Simulation summary

Within DFT-LDA, Mn substituting for Ru at the Σ5 (310)[001] symmetric tilt grain boundary in CsCl-type RuAl (1.18 solute atoms per nm²) is found to have a manganese solute magnetic moment of 3.12 Bohr magnetons.
a 2-atom Ru cluster on bare β-Mo2N(001) (unreacted with the surface) was studied in RPBE (remark: the same calculation in r2SCAN+rVV10 missed its lab check; rests on an intact structure that is metastable against reacting with the surface), where its energy of the heaped or upright form less the flat-lying form equals 1.65 eV.
An O atom (bonded to C and Si, and to Si of the surface) of intact adsorbed SiMe3(OMe) on clean Si-Co-Si trilayer-terminated CoSi₂(111) (adsorbate coverage of 0.91 per nm²) was studied in r2SCAN ΔSCF on r2SCAN+rVV10 geometries (remark: not checked against measurements), where its core-level O 1s binding-energy shift (relative to O bonded to C and Si in gaseous SiMe3(OMe), after adding the adsorbate-free surface's work function) equals 0.83 eV, its initial-state part of the O 1s shift (relative to O bonded to C and Si in gaseous SiMe3(OMe), after adding the adsorbate-free surface's work function) equals 3.56 eV and its final-state (screening) part of the O 1s shift (relative to O bonded to C and Si in gaseous SiMe3(OMe), after adding the adsorbate-free surface's work function) equals -2.73 eV.
gaseous AlMe(NHtBu) (name: (tert-butylamido)(methyl)aluminium) was studied in ωB97M-V without VV10//ωB97X-D3(BJ) (remark: not checked against measurements), where its isotropic static electronic polarizability equals 16.7 Å^3.
the reaction Ru(EtCp)* → Ru(cyclo[C(CH2CH3)CCHCHCH])* + H* on Ru(10-15) was studied in r2SCAN+rVV10//rev-vdW-DF2 (remark: the same calculation in rev-vdW-DF2 missed its lab check; the barrier may be far too high, as the path may not begin at the reactant's lowest pose), where its reaction barrier measured from the adsorbed reactant equals 1.12 eV.
Within r2SCAN on r2SCAN+rVV10 geometries, a surface N atom (bonded to Si, and to Mo of the adsorbate; accepting an H bond from N; level with the adsorbate-free surface's top heavy atom) beside the adsorbed product of the step N-MoF5* + NH3 → N-MoF4(NH2)* + HF (earlier: MoF6 binds at N-H and loses F as HF) on β-Si3N4(0001) with 6.0 NH2 and 6.0 NH per nm² (coverage 0.67 per nm²) (remark: the product may have lower forms; less sure, as electrons probably drifted into a level that the hole pulls down) is found to have a QTAIM charge of N in the presence of the core hole, including the hole's charge of -1.24 e.
Within scalar-relativistic ωB97M-V, an isolated pair of neutral Ru and Au atoms (lowest electronic state found, classical scattering by the repulsive part of the potential, by centre-of-mass energy) (remark: not checked against measurements) is found to have a momentum-transfer cross section at 100 eV of 5.21 Å², a momentum-transfer cross section at 300 eV of 3.44 Å², a momentum-transfer cross section at 1000 eV of 2.04 Å² and a momentum-transfer cross section at 3000 eV of 1.16 Å².
Within DFT (r2SCAN), an O atom (neighbours Ga at 1.87 Å (which has 4 O), Zn at 2.01 Å (4 O), Zn at 2.08 Å (4 O), In at 2.30 Å (6 O)) in a-InGaZnO₄ model prepared by cooling at 270 K/ps (quenched structure 5, no defects) (remark: not checked against measurements; a learned potential made the glass) is found to have an initial-state chemical shift of the O 1s binding energy from its mean in the defect-free film of 0.60 eV.
the reaction Ru(C6H6)(chd)* → Ru(cyclo[CH2CHCHCHCHCH])(C6H6)* + H* on Ru/Si-terminated CsCl-type RuSi(110) (chd: 1,3-cyclohexadiene) was studied in optB88-vdW//rev-vdW-DF2 (remark: the same calculation in rev-vdW-DF2 missed its lab check), where its reaction barrier measured from the adsorbed reactant equals 0.59 eV and its apparent activation energy relative to the gas-phase reactant equals -0.33 eV.
A Ta atom (bonded to 5 F and H) of intact adsorbed TaF5 on Si(100)-(2×1), with one H on each dimer atom (coverage 0.85 per nm²) was studied in HSE06 ΔSCF on r2SCAN+rVV10 geometries (remark: its lab check passed, but had no case like this; its calibration, in a metal, may not carry over; less sure, as electrons probably drifted into a level that the hole pulls down; less sure for a transition metal in a compound), where its Ta 4f7/2 XPS binding energy referred to the vacuum level of the surface before adsorption and calibrated to a single measured peak equals 33.28 eV.
Within DFT-LDA, B-substituted wurtzite GaN (4.17% cation-site substitution) ((0001) thin film under +1% biaxial strain, one quasirandom Ga₄₆B₂N₄₈ supercell) (remark: not checked against measurements) is found to have an electromechanical coupling coefficient k_t² of 2.0 %.
gaseous TiCl3(NH3)⁻ (triplet, anion of: amminetrichlorotitanium) was studied in PBE0-D3(BJ)//ωB97X-D3(BJ) (remark: the singlet is spin-contaminated, so the true gap is probably about twice this), where its E(singlet) − E(triplet) equals 0.42 eV.
Within transition-state theory on optB88-vdW//r2SCAN+rVV10, tricarbonyl(2,3-dimethylbutadiene)ruthenium adsorbed on a full inhibitor layer of 3-hexyne (bound by hexyne → C6H9* + ½ H2; 2.8 per nm²) on bare TiN(100) slab (1.78 nm² supercell, gas pressure 10 Pa) (remark: not checked against measurements; its electronic state is in doubt; with estimated vibrations) is found to have a log₁₀ of the equilibrium fractional surface coverage of the undissociated molecule at 250 °C, reactions excluded of -8.3.
Within RPBE//rev-vdW-DF2, the reaction CH3CH* → CH2CH* + H* on Mo(110) is found to have a reaction barrier measured from the adsorbed reactant of 0.24 eV.
Within DFT (r2SCAN), nitrogen substituting for oxygen in amorphous indium gallium zinc oxide (In:Ga:Zn = 4:2:3) (O site coordinated by one Ga (1.88 Å), two Zn (2.05, 2.06 Å) and one In (2.41 Å) in the pristine host) (remark: a learned potential made the glass; not checked against measurements, and a related check on crystals missed; a single hole may be bound too weakly; one site in one model) is found to have a correlation energy U including structural relaxation of -0.10 eV.
Within ωB97X-D3(BJ), the O-atom transfer Pt(CH₃)₂(g) + N₂O(g) → PtO(CH₃)₂(g) + N₂(g) is found to have an atomic charge of Pt in the first reactant from Hirshfeld population analysis of 0.17 e, a separation between the N and O atoms of the second reactant's reacting bond of 1.18 Å, a MBO(N–O) for the reacting bond in the second reactant of 1.74 and a Hirshfeld partial charge on N at the reaction site of the second reactant of 0.22 e.